Simulation summary

Q: What does HSE06 on r2SCAN geometries give for an O vacancy holding one H (charge 0; as H on metal; the missing O was bonded to 1 In and 2 Ga; nearest metals Ga at 1.9 Å, Ga at 1.9 Å, Zn at 3.0 Å, Ga at 3.1 Å and Ga at 3.2 Å) in amorphous In-Ga-Zn oxide (In:Ga:Zn = 1:2:1) (remark: not checked against measurements; a learned potential made the glass; this form is never the stable one in HSE06)?
A: The second-moment width √M2 of the full In, Ga and H ESR hyperfine envelope is 568.0 mT, the root-mean-square width of the entire electron spin resonance spectrum arising from indium, gallium and hydrogen hyperfine interactions (neglecting the nucleus that broadens it most) is 41.5 mT and the spin PR (fraction of the ~170-atom supercell) is 0.032.

Task: estimate the HSE06 on r2SCAN geometries result for an O vacancy (charge +1; the missing O was bonded to 1 In, 1 Ga and 1 Zn; nearest metals In at 2.2 Å, Ga at 2.5 Å, Zn at 2.6 Å, Zn at 2.7 Å and In at 3.4 Å) in amorphous In-Ga-Zn oxide (In:Ga:Zn = 3:2:1) (remark: not checked against measurements; a learned potential made the glass; it may ionize in a larger cell; this form is never the stable one in HSE06).
Answer: second-moment width √M2 of the full In, Ga and H ESR hyperfine envelope 418.1 mT, root-mean-square width of the entire electron spin resonance spectrum arising from indium, gallium and hydrogen hyperfine interactions (neglecting the nucleus that broadens it most) 68.8 mT and spin PR (fraction of the ~170-atom supercell) 0.065

Task: estimate the LAK on r2SCAN geometries result for an O vacancy holding one H (charge 0; as H on metal; the missing O was bonded to 1 In and 2 Zn; nearest metals Zn at 1.8 Å, In at 1.9 Å, Zn at 2.1 Å, Zn at 2.5 Å and Zn at 3.2 Å) in reduced-density amorphous InGaZnO4 (ρ = 5.24 g cm⁻³) (remark: not checked against measurements; a learned potential made the glass; this form is never the stable one in HSE06).
Answer: second-moment width √M2 of the full In, Ga and H ESR hyperfine envelope 95.9 mT, root-mean-square width of the entire electron spin resonance spectrum arising from indium, gallium and hydrogen hyperfine interactions (neglecting the nucleus that broadens it most) 9.1 mT and spin PR (fraction of the ~170-atom supercell) 0.056

Q: What does r2SCAN meta-GGA give for an O vacancy holding one H (charge 0; as H on metal; the missing O was bonded to 3 Ga; nearest metals Ga at 1.6 Å, Ga at 1.8 Å, Ga at 2.3 Å, Ga at 3.4 Å and Ga at 3.5 Å) in amorphous oxide of Ga and Zn in the atomic ratio 5:1 (remark: not checked against measurements; a learned potential made the glass; this form is never the stable one in HSE06)?
A: The second-moment width √M2 of the full In, Ga and H ESR hyperfine envelope is 159.3 mT, the root-mean-square width of the entire electron spin resonance spectrum arising from indium, gallium and hydrogen hyperfine interactions (neglecting the nucleus that broadens it most) is 9.6 mT and the spin PR (fraction of the ~170-atom supercell) is 0.020.

Q: What does HSE06 on r2SCAN geometries give for an O vacancy (charge +1; the missing O was bonded to 2 Ga and 1 Zn; nearest metals Ga at 1.5 Å, Zn at 2.3 Å, Ga at 2.4 Å, Ga at 3.0 Å and Ga at 3.1 Å) in amorphous oxide of Ga and Zn in the atomic ratio 2:1 (remark: not checked against measurements; a learned potential made the glass; this form is never the stable one in HSE06)?
A: The second-moment width √M2 of the full In, Ga and H ESR hyperfine envelope is 129.5 mT, the root-mean-square width of the entire electron spin resonance spectrum arising from indium, gallium and hydrogen hyperfine interactions (neglecting the nucleus that broadens it most) is 3.3 mT and the spin PR (fraction of the ~170-atom supercell) is 0.026.

Q: What does r2SCAN meta-GGA give for an O vacancy holding two H (charge +1; as two H on metals; the missing O was bonded to 1 In and 3 Zn; nearest metals Zn at 1.9 Å, Zn at 2.1 Å, Zn at 2.2 Å, In at 2.4 Å and Zn at 3.0 Å) in amorphous oxide of In and Zn in the atomic ratio 1:3 (remark: not checked against measurements; a learned potential made the glass; the structure isn't a minimum in HSE06; this form is never the stable one in HSE06)?
A: The second-moment width √M2 of the full In, Ga and H ESR hyperfine envelope is 9.7 mT, the root-mean-square width of the entire electron spin resonance spectrum arising from indium, gallium and hydrogen hyperfine interactions (neglecting the nucleus that broadens it most) is 5.1 mT and the spin PR (fraction of the ~150-atom supercell) is 0.108.

Task: estimate the HSE06 on r2SCAN geometries result for an O vacancy (charge +1; the missing O was bonded to 1 In, 1 Ga and 2 Zn; nearest metals Zn at 1.8 Å, Zn at 2.1 Å, In at 2.1 Å, Ga at 2.4 Å and Zn at 3.5 Å) in amorphous phase of In-Ga-Zn-O with 1:1:2 cation stoichiometry (remark: not checked against measurements; a learned potential made the glass; it may ionize in a larger cell; this form is never the stable one in HSE06).
Answer: second-moment width √M2 of the full In, Ga and H ESR hyperfine envelope 29.1 mT, root-mean-square width of the entire electron spin resonance spectrum arising from indium, gallium and hydrogen hyperfine interactions (neglecting the nucleus that broadens it most) 13.5 mT and spin PR (fraction of the ~160-atom supercell) 0.058

Task: estimate the LAK on r2SCAN geometries result for an O vacancy holding one H (charge 0; as H on metal; the missing O was bonded to 3 Ga; nearest metals Ga at 1.7 Å, Ga at 2.0 Å, Ga at 2.1 Å, Ga at 3.4 Å and Ga at 3.6 Å) in amorphous phase of In-Ga-Zn-O with 1:3:2 cation stoichiometry (remark: not checked against measurements; a learned potential made the glass; this form is never the stable one in HSE06).
Answer: second-moment width √M2 of the full In, Ga and H ESR hyperfine envelope 78.8 mT, root-mean-square width of the entire electron spin resonance spectrum arising from indium, gallium and hydrogen hyperfine interactions (neglecting the nucleus that broadens it most) 34.1 mT and spin PR (fraction of the ~170-atom supercell) 0.042